Computed values

We ran transition-state theory on r²SCAN+rVV10 on the reaction C6H13S* + H2 → HexSH + H* at a full inhibitor layer of hexanethiol (bound by HexSH → C6H13S* + ½ H2; 5.7 per nm²) on bare (0001) face of ruthenium (at a gas pressure of 10 Pa, in a 1.57 nm² simulation cell) (remark: this method missed its lab check on layers' densities and losses; a higher saddle may lie on the way; a lower path may exist) and found that its log10 of the reverse rate constant in s⁻¹ (250 °C) is 12.3 and its log10 of the reaction probability per collision (250 °C) is -17.0.

When the reaction MoCl5 → MoCl4* + Cl* at a full inhibitor layer of p-toluidine (bound by toluidine → C7H8N* + ½ H2; 2.0 per nm²) on bare (110) face of tungsten (at a gas pressure of 10 Pa, in a 1.48 nm² simulation cell) is calculated with transition-state theory on r²SCAN+rVV10 (remark: not checked against measurements; each molecule is taken to wait as the bound ion; the inhibitors move aside, over an unknown barrier; with estimated vibrations), the log10 of the reverse rate constant in s⁻¹ (400 °C) is 3.8.